Sr3ZrRhO7 [I4mm] was studied in SevenNet-0 (machine-learned potential) (remark: without LO-TO splitting), where its top zone-centre optical mode equals 660 cm-1.